Within r2SCAN+rVV10, monoclinic zinc iodate (Zn(IO₃)₂) in P2₁, no. 4 is found to have a density ρ of 5.38 g cm⁻³, a decomposition energy ΔEd (compound minus competing phases) of -85 meV per atom and an E_coh of 3.09 eV per atom. In experiments on Zn(IO3)2 (phase not stated), the density is 5.063 g/cm³ (278 K).